Simulation summary

ordered Ga1.5Al0.5O3 (#148), Cl-for-O substitution (ClO), 18f (0.01, 0.7, 0.12), growth conditions giving the lowest defect formation energy | r2SCAN with HSE06 band edges | E_form (E_F at midgap) 2.12 eV